Calculated properties

We ran rev-vdW-DF2 on Hacac on Ir(100) (Hacac: acetylacetone (enol)) and found that its shortest C-Ir distance (adsorbate C, surface Ir) is 2.10 Å, its shortest O-Ir distance (adsorbate O, surface Ir) is 2.08 Å, its d_max(C-C) within the adsorbate is 1.51 Å and its length of the longest C-O bond within the adsorbed species is 1.45 Å.